With DFT (r2SCAN), we obtain for TaW₂C₃ (P6̄m2) a DOS within ~0.2 eV of E_F of 0.329 states/eV per atom.

With DFT (PBE), we obtain for the (010) surface of PtAuSn8 (C222) (11.8 Å film) (remark: doubtful) a DOS within ~0.2 eV of E_F of 0.445 states/eV per atom.

With DFT (PBE), we obtain for the (100) facet of VO₂(R) (6.9 Å thick) a DOS within ~0.2 eV of E_F of 0.413 states/eV per atom, a spin polarisation near the Fermi level of 95.72 % and a largest local spin magnetic moment μ_spin of 1.100 Bohr magnetons.

With DFT (PBEsol), we obtain for a (010) slab of Zn₂Al₃ (thickness ≈ 14 Å, indexed as {110} in the underlying cubic cell, Sn substituted for the outermost Al) a DOS within ~0.2 eV of E_F of 0.332 states/eV per atom.

Calculations on L12 Ni₃Si(111) surface (4.0 Å thick) with DFT (PBE) yield a DOS within ~0.2 eV of E_F of 1.170 states/eV per atom.

Calculations on the (100) surface of Ag2CuSn (Pmn21) (6.9 Å film) with DFT (PBE) yield a DOS within ~0.2 eV of E_F of 0.321 states/eV per atom.

Calculations on a (111) slab of TiH₂ (approx. thickness 8 Å, F instead of the outermost H) with DFT (PBEsol) yield a DOS within ~0.2 eV of E_F of 0.641 states/eV per atom.

Calculations on the (110) surface of Fe2CoNiB2 (Fmm2) (5.4 Å film) with DFT (PBEsol) yield a DOS within ~0.2 eV of E_F of 0.809 states/eV per atom, a spin polarisation near the Fermi level of -52.41 % and a largest local spin magnetic moment μ_spin of 2.885 Bohr magnetons.

With r²SCAN+rVV10, we obtain for a nanosheet of NbHfSe₂Te₂ (P2/m) (number of layers: 2) a DOS within ~0.2 eV of E_F of 0.521 states/eV per atom.

With DFT (PBEsol), we obtain for Ti₂SiGe(010) surface (P2₁/m) (3.6 Å thick) a DOS within ~0.2 eV of E_F of 0.996 states/eV per atom.

With DFT (PBE), we obtain for NbWO₄(100) surface (Cmmm) (3.5 Å thick) a DOS within ~0.2 eV of E_F of 0.642 states/eV per atom.

Calculations on a nanosheet of NbSe₂ (P6₃/mmc) (number of layers: 4) with SCAN yield a DOS within ~0.2 eV of E_F of 0.860 states/eV per atom.

With DFT (PBE), we obtain for FeNiB₂(010) surface (P2₁/m) (6.0 Å thick) (remark: doubtful) a DOS within ~0.2 eV of E_F of 0.505 states/eV per atom.

With DFT (LDA), we obtain for Ru₃Rh(001) surface (Cmcm) (8.6 Å thick) a DOS within ~0.2 eV of E_F of 1.206 states/eV per atom.

With WC, we obtain for NbW(010) surface (Cmmm) (9.0 Å thick) a DOS within ~0.2 eV of E_F of 0.858 states/eV per atom.

Calculations on hcp Ru (P6₃/mmc) with DFT (r2SCAN) yield a DOS within ~0.2 eV of E_F of 0.736 states/eV per atom and a ⟨v_F⟩ of 7.285 10⁵ m/s.

Calculations on AgCu₂Al₃(100) surface (C2) (6.8 Å thick) with optB88-vdW (remark: doubtful) yield a DOS within ~0.2 eV of E_F of 0.364 states/eV per atom.

With DFT (PBEsol), we obtain for the (110) surface of Ta4SeS (P4mm) (7.1 Å film) a DOS within ~0.2 eV of E_F of 0.767 states/eV per atom.

Calculations on NiAs-type CrTe(101̄0) surface (7.0 Å thick) with DFT (PBE) yield a DOS within ~0.2 eV of E_F of 0.450 states/eV per atom, a spin polarisation near the Fermi level of 22.89 % and a largest local spin magnetic moment μ_spin of 3.713 Bohr magnetons.

Calculations on MoP (P-6m2) with DFT (PBEsol) yield a DOS within ~0.2 eV of E_F of 0.382 states/eV per atom and a ⟨v_F⟩ of 6.346 10⁵ m/s.

Calculations on ε-Au₃In(100) surface (9.4 Å thick) with DFT (PBEsol) yield a DOS within ~0.2 eV of E_F of 0.424 states/eV per atom.

With DFT (PBEsol), we obtain for rock-salt TaC(001) surface (Fm3̄m) (11.2 Å thick) a DOS within ~0.2 eV of E_F of 0.334 states/eV per atom.

With DFT (PBEsol), we obtain for ZnSnSb₂(001) surface (P4̄m2) (4.7 Å thick) (remark: doubtful) a DOS within ~0.2 eV of E_F of 0.307 states/eV per atom.

Calculations on a (101) film of CuO (about 10 Å thick, with S for the outermost O) with DFT (PBEsol) yield a DOS within ~0.2 eV of E_F of 0.474 states/eV per atom.